DFT results

Formula; Space group; Theory; Remark; Result; observed
BaSrPdO4; I4mm, no. 107; HSE06; -; "calculated direct band gap 0.19 eV; calculated fundamental gap including spin–orbit effects 0.18 eV; calculated minimum vertical band gap in the presence of SOC 0.29 eV"; -
RaZnAsF; P4/nmm, no. 129; HSE06; -; "calculated direct band gap 0.86 eV; calculated fundamental gap including spin–orbit effects 0.71 eV; calculated minimum vertical band gap in the presence of SOC 0.71 eV"; -
KCd2IO6; R3, no. 146; HSE06; -; "calculated direct band gap 2.97 eV; calculated fundamental gap including spin–orbit effects 2.94 eV; calculated minimum vertical band gap in the presence of SOC 2.97 eV"; -
ScPaTe4; P2/m, no. 10; r2SCAN+rVV10; -; "calculated direct band gap 0.93 eV; calculated fundamental gap including spin–orbit effects 0.71 eV"; -
C8H5CuN7O2; P-1, no. 2; HSE06; -; calculated direct band gap 3.56 eV; -
C4H5N9Zn; P2_1/c, no. 14; HSE06; -; "calculated direct band gap 5.66 eV; calculated fundamental gap including spin–orbit effects 5.62 eV"; -
Pr5C2Br9; P2_1/c, no. 14; HSE06; 4f levels left out; calculated direct band gap 2.14 eV; -
BaBi2O6; P-31m; HSE06; -; "calculated direct band gap 2.86 eV; calculated fundamental gap including spin–orbit effects 2.85 eV; calculated minimum vertical band gap in the presence of SOC 2.87 eV"; band gap = 1.93 eV (PbSb2O6 type)
Li2CoW2O8; P-1; HSE06; -; "calculated direct band gap 4.04 eV; calculated fundamental gap including spin–orbit effects 3.99 eV"; optical gap = 2.96 eV (powder), optical gap = 2.69 eV (powder, UV-visible spectroscopy)
K2NpGeS4; P2/m, no. 10; HSE06; -; calculated direct band gap 1.74 eV; -
Y3O2(SeO3)2Cl; Pnma, no. 62; HSE06; -; "calculated direct band gap 5.87 eV; calculated fundamental gap including spin–orbit effects 5.85 eV"; -
ThUO4; R-3m, no. 166; r2SCAN+U; -; "calculated direct band gap 1.33 eV; calculated fundamental gap including spin–orbit effects 1.15 eV"; -
Rb2LiCuCl6; Fm-3m, no. 225; HSE06; -; calculated direct band gap 1.36 eV; -
BeSiSb2; I-42d, no. 122; HSE06; -; "calculated direct band gap 1.33 eV; calculated fundamental gap including spin–orbit effects 0.73 eV; calculated minimum vertical band gap in the presence of SOC 1.14 eV"; -
Tl2Ni(CN)4; P2_1/c, no. 14; HSE06; -; "calculated direct band gap 3.58 eV; calculated fundamental gap including spin–orbit effects 3.19 eV; calculated minimum vertical band gap in the presence of SOC 3.44 eV"; -
CdB3O3(OH)5·H2O; P-1, no. 2; r2SCAN+rVV10; -; calculated direct band gap 5.12 eV; -
YSnO2N; P63cm; HSE06; -; "calculated direct band gap 3.21 eV; calculated fundamental gap including spin–orbit effects 3.17 eV; calculated minimum vertical band gap in the presence of SOC 3.21 eV"; -
Ra3CaPb2O6; P-3m1; HSE06; -; "calculated direct band gap 3.47 eV; calculated fundamental gap including spin–orbit effects 3.09 eV; calculated minimum vertical band gap in the presence of SOC 3.34 eV"; -
Li2UNbO6; P2_1/c, no. 14; r2SCAN+U; -; "calculated direct band gap 2.08 eV; calculated fundamental gap including spin–orbit effects 1.90 eV"; -
RbKSn2Br6; R3, no. 146; r2SCAN+rVV10; -; "calculated direct band gap 2.42 eV; calculated fundamental gap including spin–orbit effects 2.15 eV"; -
calcium tin oxide; P2_1/c, no. 14; HSE06; -; "calculated direct band gap 4.30 eV; calculated fundamental gap including spin–orbit effects 4.24 eV; calculated minimum vertical band gap in the presence of SOC 4.31 eV"; CaSnO3 (orthorhombic perovskite): band gap = 4.4 eV
FeCrF5; P-1, no. 2; HSE06; -; calculated direct band gap 3.46 eV; -
ThP2O6F2; P-3m1, no. 164; HSE06; -; "calculated direct band gap 6.88 eV; calculated fundamental gap including spin–orbit effects 6.88 eV; calculated minimum vertical band gap in the presence of SOC 6.88 eV"; -
calcium tellurate; I4_1/a, no. 88; r2SCAN; -; "calculated direct band gap 2.95 eV; calculated fundamental gap including spin–orbit effects 2.96 eV"; -